Calculated properties

amorphous Ga-Zn-O with Ga:Zn = 1:2, Zn atom (bonded to 4 O at 1.90 to 2.04 Å), non-defective cell, melt-quench realization 3
functional: HSE06 on r2SCAN geometries
remark: such values missed their lab check; a learned potential made the glass
C_Q(⁶⁷Zn): -15.3 MHz

amorphous In-Zn oxide (In:Zn = 2:1), Zn atom (bonded to 4 O; 3.76 Å from the defect) at interstitial H (charge -1; as H on metal; nearest metals Zn at 1.9 Å, In at 2.0 Å, Zn at 2.1 Å, Zn at 2.8 Å and In at 3.3 Å)
functional: r²SCAN
remark: such values missed their lab check; a learned potential made the glass; usually not the lowest form at this charge
C_Q(⁶⁷Zn): 12.6 MHz
quadrupolar asymmetry parameter η_Q: 0.48

amorphous In-Zn-O with In:Zn = 1:5, Zn atom (bonded to 4 O; 3.19 Å from the defect) at an O vacancy holding one H (charge -1; as H on metal; the missing O was bonded to 2 In and 2 Zn; nearest metals Zn at 1.8 Å, In at 2.3 Å, In at 2.4 Å, Zn at 2.7 Å and Zn at 3.6 Å)
functional: LAK on r2SCAN geometries
remark: such values missed their lab check; a learned potential made the glass; it may ionize in a larger cell; metals trap two of the electrons, and in HSE06 such forms are almost never as stable as charge +1
C_Q(⁶⁷Zn): -18.3 MHz

amorphous 1:1:4 indium-gallium-zinc oxide, Zn atom (bonded to 4 O at 1.95 to 2.02 Å), non-defective cell, melt-quench realization 5
functional: HSE06 on r2SCAN geometries
remark: such values missed their lab check; a learned potential made the glass
C_Q(⁶⁷Zn): -8.7 MHz

amorphous Ga-Zn-O with Ga:Zn = 1:5, Zn atom (bonded to 4 O; 3.15 Å from the defect) at an O vacancy holding one H (charge +1; as H on metal; the missing O was bonded to 5 Zn; nearest metals Zn at 2.1 Å, Zn at 2.1 Å, Zn at 2.4 Å, Zn at 2.4 Å and Zn at 2.8 Å)
functional: HSE06 on r2SCAN geometries
remark: such values missed their lab check; a learned potential made the glass
C_Q(⁶⁷Zn): 18.3 MHz

amorphous Ga-Zn-O with Ga:Zn = 1:1, Zn atom (bonded to 4 O; 3.30 Å from the defect) at an O vacancy holding two H (charge 0; as two H on metals; the missing O was bonded to 2 Ga and 1 Zn; nearest metals Ga at 1.7 Å, Ga at 2.0 Å, Zn at 2.4 Å, Zn at 3.0 Å and Zn at 3.3 Å)
functional: r²SCAN
remark: such values missed their lab check; a learned potential made the glass
C_Q(⁶⁷Zn): -18.2 MHz
quadrupolar asymmetry parameter η_Q: 0.86

amorphous In-Ga-Zn oxide (In:Ga:Zn = 1:3:6), Zn atom (bonded to 4 O; 2.62 Å from the defect) at an O vacancy holding one H (charge +1; as H on metal; the missing O was bonded to 1 Ga and 3 Zn; nearest metals Zn at 1.8 Å, Zn at 1.8 Å, Zn at 2.7 Å, Zn at 2.9 Å and Ga at 2.9 Å)
functional: r²SCAN
remark: such values missed their lab check; a learned potential made the glass; includes a lasting rearrangement of the glass
C_Q(⁶⁷Zn): 27.9 MHz
quadrupolar asymmetry parameter η_Q: 0.75

amorphous In-Zn-O with In:Zn = 1:3, Zn atom (bonded to 4 O at 1.95 to 2.00 Å) (the lower in coupling of 2 such), non-defective cell, melt-quench realization 7
functional: r²SCAN
remark: such values missed their lab check; a learned potential made the glass
C_Q(⁶⁷Zn): -6.6 MHz
quadrupolar asymmetry parameter η_Q: 0.27